Computed values

compound  symmetry  case  method  remark  result
Ti2CN  R-3m  neutral Ti vacancy (next to 6 C), 32-atom cell  AM05  -  density of states within about 0.4 eV of the Fermi level 0.284 states/eV per atom
Li2AgIn2  R3m  neutral Li-on-In antisite (next to 4 Ag, 3 In and 7 Li), 35-atom cell, from the pure elements  PET-OMAD-S (machine-learned potential)  -  defect formation energy -0.25 eV
Cr3MoFeCoB4  Pm  -  SevenNet-l3i5 (machine-learned potential)  -  transverse speed of sound in a polycrystal 4.178 km/s; elastic Debye temperature 661.6 K
cubic Al3Au  Pm-3m  -  DFT-PBE  -  lattice constant a 4.051 Å; density 6.941 g/cm³; mean distance to the nearest neighbour 2.865 Å; mean distance from Au to its 12 nearest neighbours 2.865 Å
tetragonal AgCoCu2  P4/mmm  -  EAM (force field)  -  bulk modulus 118 GPa
cubic ClCsO4  F-43m  (110) face, 8.6 Å thin film  DFT-PBE  doubtful: the cell's symmetry or starting geometry may have kept it from a lower structure  electron affinity 1.84 eV
AgNO2  Imm2  sheet, 1 layer  r²SCAN+D3(BJ)  -  calculated smallest direct gap 1.974 eV
Ga4PAsSb2  Cm  (010) surface, 4.1 Å film  HSE06@PBE  -  electron affinity 3.50 eV
HfSiC2  R3m  N substituting for C (next to 1 Hf and 3 Si), 1 in 14  r²SCAN+rVV10  doubtful: it includes the strain energy of another functional's geometry  substitution energy -1.18 eV
trigonal CdPbSnTe3  P3m1  Sn_Te^{0} (next to 3 Pb and 3 Sn), supercell size: 24 atoms  rSCAN  -  density of states within about 0.4 eV of the Fermi level 0.288 states/eV per atom
triclinic Ge3Li4O10Si  P1  -  rigid-ion Morse (force field)  -  energy of mixing from Li2Si2O5 and Li2Ge2O5 in the Ccc2 structure 2.981 meV/atom
rhombohedral NbSSe  R3m  two-dimensional (2D) nanosheet, 2L  DFT-PBE  doubtful  work function 5.87 eV